[hybrid DFT (HSE06)] amorphous Ge23S49.3Se27.7 (remark: a learned potential made the glass): calculated Eg excluding tail states = 2.84 eV
[r2SCAN+D3] Ge6As40Se54 glass (remark: a learned potential made the glass): calculated Eg excluding tail states = 1.70 eV
[hybrid DFT (HSE06)] Ge18As42Te40 glass (remark: a learned potential made the glass): calculated Eg excluding tail states = 1.42 eV
[r2SCAN+D3] Ga10Ge11.5As24Se54.5 glass (remark: a learned potential made the glass): calculated Eg excluding tail states = 1.68 eV